Computed values

| compound | case | method | remark | reaction energy per molecule (from the uncoated surface and the gas, negative if favourable) [eV] |
|---|---|---|---|---|
| Cu(100) (clean surface) | ordered monolayer of the phosphonic acid C12H11O3P (R-PO(OH)2 → RPO3H* + ½ H2, R = biphenyl-4-yl), packing density 4.51 molecules/nm², 2 per supercell | optB88-vdW on rev-vdW-DF2 geometries | not checked against measurements | -2.71 |